{"compound": "Al vacancy near the interface of pseudomorphic Al0.5Ga0.5N on GaN(0001)", "system": "1.0 Å into the Al0.5Ga0.5N from interface 2, the N face, (000-1), of GaN against Al0.5Ga0.5N, at a site bonded to 4 N, Fermi level at the VBM of GaN, against fcc Al", "method": "r²SCAN", "remark": "one site in one model; the defect moves or rebonds away from this site; not checked against measurements", "E_form(q = +2) [eV]": 9.72}
{"compound": "SiH3SiH2 on Rh(211) precovered with C5HF6O2 (hfac) at 1.7 per nm²", "system": "1.78 nm² cell, hfac: hexafluoroacetylacetonate", "method": "RPBE//rev-vdW-DF2", "remark": "the same calculation in rev-vdW-DF2 missed its lab check on clean surfaces; the layer rearranges into a higher form than its reference, and a lower one may exist; an adsorbate has partly split; an adsorbed state may be short-lived; the layer has a lower arrangement that the search missed; the search may have missed a lower arrangement of the layer", "E_f (vs. SiH4(g), H2(g)) [eV]": -1.31}
{"compound": "Al(CH3)2 on Al/Ir-terminated IrAl(110) in the presence of preadsorbed CH3 (7.8 × 10¹⁴ cm⁻²)", "system": "1.02 nm² cell", "method": "rev-vdW-DF2", "remark": "this method missed its lab check on clean surfaces; an adsorbed state may be short-lived", "formation energy, ΔE_form, using solid Al, CH4 gas and H2 gas as references [eV]": 1.14, "E_ads − E_ads(clean surface), positive if weaker [eV]": 1.62}
{"compound": "Si(CH3)2(N(C(CH3)(NCH(CH3)2))(CH(CH3)2)) adsorbed on Co(0001)", "method": "optB88-vdW//rev-vdW-DF2", "remark": "the same calculation in rev-vdW-DF2 missed its lab check", "E_form using CH4, NH3, SiH4 and H2 gases as references [eV]": 4.92}
{"compound": "Ni(PF3)2* on Al-terminated Ni2Al3(10-11)", "method": "optB88-vdW//rev-vdW-DF2", "remark": "the same calculation in rev-vdW-DF2 missed its lab check", "ΔE_form (ref. Ni(s), HF(g), PH3(g), H2(g)) [eV]": -6.27}
{"compound": "Ir(PF3) adsorbed on Si-terminated IrSi(011) (axes b < a < c) precovered with 16.5 Si per nm²", "system": "1.57 nm² cell", "method": "rev-vdW-DF2", "remark": "this method missed its lab check on clean surfaces; the surface itself rearranges; the layer rearranges into a higher form than its reference, and a lower one may exist", "ΔE_form (ref. Ir(s), HF(g), PH3(g), H2(g)) [eV]": -3.72, "E_ads − E_ads(clean surface), positive if weaker [eV]": -1.32}
{"compound": "interstitial O near SiO2 on the (0001) and (000-1) faces of 4H-SiC", "system": "2.2 Å into the 4H-SiC from interface 2, the C face, (000-1), of 4H-SiC against SiO2, bonded to 3 Si at charge +2, bonded to 1 C + 2 Si at charge -2, Fermi level at the VBM of 4H-SiC, against O2 molecules", "method": "HSE06", "remark": "one site in one model; includes a wider rearrangement of the stack; the defect moves or rebonds away from this site; its depth differs with its charge; not checked against measurements", "E_form(q = +2) [eV]": -2.81}
{"compound": "orthorhombic ZrSi2", "space_group": "Cmcm", "system": "neutral zirconium-site vacancy", "method": "PBEsol on r2SCAN geometries", "remark": "not checked against measurements", "formation energy referenced to bulk Zr [eV]": 3.58}
{"compound": "N replacing O near the interface of an amorphous Al2O3 layer on amorphous InGaZnO4", "system": "2.7 Å into the amorphous InGaZnO4 from interface 2, at a site bonded to 1 Ga + 2 In + 1 Zn, Fermi level at the VBM of amorphous InGaZnO4, against N2 molecules and O2 molecules", "method": "HSE06", "remark": "one site in one model; not checked against measurements", "E_form(q = 0) [eV]": 4.65}
{"compound": "Ga on the Si site near the a-SiO2/a-InGaZnO4 heterointerface (interface model 2)", "system": "5.7 Å into the amorphous SiO2 from interface 1, at a site bonded to 4 O, Fermi level at the VBM of amorphous InGaZnO4, against α-Ga and Si", "method": "r²SCAN", "remark": "one site in one model; not checked against measurements", "E_form(q = -1) [eV]": 5.37}
{"compound": "Hf replacing Ga near the interface of an amorphous HfO2 layer on amorphous InGa3Zn2O8", "system": "3.8 Å into the amorphous InGa3Zn2O8 from interface 1, at a site bonded to 5 O, Fermi level at the VBM of amorphous InGa3Zn2O8, against hcp Hf and α-Ga", "method": "HSE06", "remark": "one site in one model; a hybrid's energy for a metal is a doubtful reference; not checked against measurements", "E_form(q = +1) [eV]": -7.35}
{"compound": "interstitial H near the interface of Al2O3 on cation-terminated In0.5Ga0.5As(001)", "system": "0.4 Å into the amorphous Al2O3 from interface 1, the upper cation-terminated (001) face of In0.5Ga0.5As against Al2O3, bonded to 1 O at charge +1, bonded to 1 In at charge -1, Fermi level at the VBM of In0.5Ga0.5As, against H2 molecules", "method": "HSE06", "remark": "one site in one model; not checked against measurements", "E_form(q = +1) [eV]": -0.72}
{"compound": "CH3CHOH adsorbed on Mo(110) with an I precoverage of 5.3 nm⁻²", "system": "1.12 nm² cell", "method": "optB88-vdW//rev-vdW-DF2", "remark": "the same calculation in rev-vdW-DF2 missed its lab check on clean surfaces; the layer rearranges into a higher form than its reference, and a lower one may exist", "reaction energy to form it from the gases CH4, H2O and H2 [eV]": 1.83, "E_ads − E_ads(clean surface), positive if weaker [eV]": 0.86}
{"compound": "SiH3 adsorbed on Si-terminated TaSi2(10-12) precovered with 6.5 I per nm²", "system": "1.53 nm² cell", "method": "rev-vdW-DF2", "remark": "this method missed its lab check on clean surfaces; the surface itself rearranges; the layer rearranges into a higher form than its reference, and a lower one may exist; an adsorbed state may be short-lived; the search may have missed a lower arrangement of the layer", "E_f (vs. SiH4(g), H2(g)) [eV]": 0.53, "E_ads − E_ads(clean surface), positive if weaker [eV]": 1.42}
{"compound": "C adatom on Al/Co-terminated CoAl(110) pre-dosed with AlCl at 6.6 nm⁻²", "system": "0.91 nm² cell", "method": "optB88-vdW//rev-vdW-DF2", "remark": "the same calculation in rev-vdW-DF2 missed its lab check on clean surfaces", "E_f (vs. CH4(g), H2(g)) [eV]": 1.80, "E_ads − E_ads(clean surface), positive if weaker [eV]": 0.29}
{"compound": "HCOO adsorbed on Ru(0001) already carrying 2.9 PF3 adsorbates per square nanometre", "system": "1.02 nm² cell", "method": "rev-vdW-DF2", "remark": "this method missed its lab check on clean surfaces", "reaction energy to form it from the gases H2O, CH4 and H2 [eV]": 0.61, "E_ads − E_ads(clean surface), positive if weaker [eV]": -0.06}